First-principles data

rock salt Al0.67Sc0.33N with compensating vacancies on 2.08% of the cation sites and compensating vacancies on 2.08% of the N sites, stress-free, one quasi-random Al31Sc16N47 cell; HSE06 on r2SCAN+rVV10 geometries (remark: the same calculation in r2SCAN+rVV10 missed its lab check); energy above the wurtzite phase: 70.8 meV per formula unit
hydroxylated monoclinic ZrO2(-111), with 4.5 bridging OH per nm², surface O atom (bonded to 3 Zr, and to Hf of the adsorbate; 0.9 Å below the adsorbate-free surface's top heavy atom) beside the adsorbed product of the step O-H* + Hf(NEtMe)4 → O-Hf(NEtMe)3* + HNEtMe, coverage 0.75 per nm²; r2SCAN on r2SCAN+rVV10 geometries (remark: the product may have lower forms); Bader charge on O in the ground state: -1.37 e; QTAIM charge of O in the presence of the core hole, including the hole's charge: -0.84 e